DFT results

clean m-ZrO2(-111), surface O atom (bonded to 2 Zr, and to Al of the adsorbate; 0.1 Å above the adsorbate-free surface's top heavy atom; one of 2 alike) beside reacted AlCl3 (split into AlCl2 (on O and Zr) and Cl (on Zr)), coverage 0.75 per nm² by r2SCAN+rVV10 (remark: other products may be lower) -> O-Zr bond length (min) 2.12 angstrom, max. O-Zr bond distance 2.16 angstrom, O(surface)-Al(adsorbate) bond distance 1.77 angstrom